{"formula": "Gd4RhIn", "sg": "F-43m, no. 216", "case": "point defect Ge_In, substituted fraction x = 1/4", "xc": "DFT-PBEsol", "ΔE_sub [eV]": -0.23}
{"formula": "SrPtH4", "sg": "Immm, no. 71", "case": "point defect Au_Pt, substituted fraction x = 1/6", "xc": "DFT-r2SCAN", "remark": "doubtful", "ΔE_sub [eV]": 2.03}